Calculations on HfGeSi$_4$N$_8$ [Pm] with GGA-PBE (remark: doubtful: it includes the strain energy of another functional's geometry) yield a formation energy of -0.93 eV per atom.
With GGA-PBEsol, we obtain for Hf$_2$TiC$_3$ [Cmmm] a formation energy of -0.93 eV per atom.
Calculations on Ni$_2$CuTe$_4$ [Fd$\bar{3}$m] with GGA-PBEsol (remark: doubtful) yield a formation energy of -0.14 eV per atom.
Calculations on ordered WTaSe$_{0.5}$S$_{0.5}$Te$_3$ [Pm] with GGA-PBE (remark: doubtful: it relaxed to a cell whose proportions differ from the given one's by over 8%) yield a formation energy of -0.30 eV per atom.
With GGA-PBEsol, we obtain for NiCu2Au [P2/m] (remark: doubtful: it includes the strain energy of another functional's geometry) a formation energy of 0.05 eV per atom.
Calculations on TaNbO$_5$ [Pmn2$_1$] with GGA-PBEsol (remark: doubtful: it includes the strain energy of another functional's geometry) yield a formation energy of -2.86 eV per atom.
Calculations on CdZnGeO4 [Pmma] with DFT-LDA yield a formation energy of -1.70 eV per atom.
Calculations on Sr2CuO3 [Immm] with optB86b-vdW (remark: doubtful: it includes the strain energy of another functional's geometry) yield a formation energy of -2.33 eV per atom.